## Ta₂Re₄Fe₆Os [R3̄m]
r²SCAN results
formation enthalpy: 0.01 eV per atom

## Ga₁₅TiSn₇IrO₄₀ [P1]
r2SCANh results
calculated E_g: 1.90 eV

## NaCa14Ru(O2)16 [I4/mmm]
r²SCAN results
volume: 12.0 Å³ per atom

## Al₂SiO₅ [C2/c]
r²SCAN results
formation enthalpy: -3.05 eV per atom
lab value: Al2SiO5 (sillimanite, Pnma): formation enthalpy = -3.3504 eV/atom (298 K, assessed for consistency with phase equilibria)

## LuBi₃O₆ [R3̄], (101̄0) face
DD-RSH-CAM, as a correction to r2SCAN results
remark: a learned potential puts a cut that couldn't be used 0.12 J/m² lower
E_vac − E_VBM (DD-RSH-CAM): 5.99 eV
electron affinity (EA) from the DD-RSH-CAM hybrid functional: 1.65 eV

## ordered Li₂Hg₀.₅Cd₀.₅SnS₄ [Pm]
HSE results
calculated min. direct gap: 2.80 eV
bandgap calculated with spin–orbit coupling (SOC): 2.78 eV

## MgGeP₂ (magnesium germanium phosphide) [I4̄2d]
r²SCAN results
minimum swap energy ΔE_swap over pairs of unlike atoms: 1.52 eV

## Ti₄ON₃ [Pm3̄m]
r²SCAN results
formation enthalpy: -2.10 eV per atom

## Mn4Fe3Ga2 [P-1]
r²SCAN results
highest magnetic moment on any atom: 3.53 μ_B
μ_0M: 0.00 T
magnitude of the spin polarisation P at the Fermi energy: 0.00 %
energy of the lowest non-ferromagnetic order relative to the ferromagnetic state: -6 meV per magnetic atom

## AgGa5Te8 [P-42m]
HSE06+D3 results
calculated min. direct gap: 1.06 eV
bandgap calculated with spin–orbit coupling (SOC): 0.84 eV
mass per unit volume: 5.98 g/cm3
E_compound − E_competing phases: 5 meV/atom

## La₆Zn₂O₆Te₂Se₃ [I4̄m2], arsenic at the selenium position (As_Se)
a hydrogen-like model (on r2SCAN's band mass) results
remark: a hydrogen-like estimate
E_A − E_V of the dopant: 0.03 eV
min(E_T − E_V, E_C − E_T) for the deepest defect level: 0.03 eV

## ScNbFeAl₃ [R3̄m], (101̄1) face
r²SCAN results
surface formation energy: 1.82 J/m2

## Ni₁₃Rh₂O₁₆ [R3̄m]
r2SCAN+U results
volume: 9.6 Å³ per atom

## SrLaMnSbO₆ [Pc]
r2SCAN+U results
mass per unit volume: 6.25 g/cm3
E_compound − E_competing phases: -23 meV/atom

## K₂Ni₄CuSn₃ [I4/mmm]
r2SCAN+rVV10 results
mass per unit volume: 5.35 g/cm3
E_compound − E_competing phases: 116 meV/atom
atomisation energy per atom: 3.70 eV per atom
electronic density of states at the Fermi level N(E_F): 0.43 per eV per atom

## PbCu₂O₄ [I4₁/a]
r2SCAN+U+rVV10 results
formation enthalpy: -0.93 eV per atom